Formula  Space group  Method  Mean atoms-in-molecules (AIM) charge on La [e]  Mean atoms-in-molecules (AIM) charge on Y [e]  Mean atoms-in-molecules (AIM) charge on Cr [e]  Mean atoms-in-molecules (AIM) charge on O [e]
Cr4Y3LaO12  No. 6  r²SCAN+U  2.13  2.24  1.85  -1.35